DFT results

crystal; symmetry; theory; remark; result
Au2AlGaS4; I-4; r2SCAN; doubtful; "ε_∞ (isotropic average) 7.617; n_∞ (orientational average) 2.760"
CsBa2TaO5; Immm; HLE16; -; "ε_∞ (isotropic average) 3.713; n_∞ (orientational average) 1.927"
RbCsMgCl4; I4mm; PBEsol; -; "ε_∞ (isotropic average) 2.726; n_∞ (orientational average) 1.651; refractive index difference n_e − n_o -0.017"
Cs2Li2PtO4; C2/m; r2SCAN; doubtful; "ε_∞ (isotropic average) 4.776; n_∞ (orientational average) 2.185"
Ag5ScF8; C2/m; r2SCAN; -; "ε_∞ (isotropic average) 3.044; n_∞ (orientational average) 1.745"
CaSnF6; C2/m; PBEsol; -; "ε_∞ (isotropic average) 1.929; n_∞ (orientational average) 1.389"
RbAlCl6; P1; PBEsol; -; "ε_∞ (isotropic average) 2.505; n_∞ (orientational average) 1.583"
SrCa5Se6; C2/m; r2SCAN; -; "ε_∞ (isotropic average) 5.016; n_∞ (orientational average) 2.240"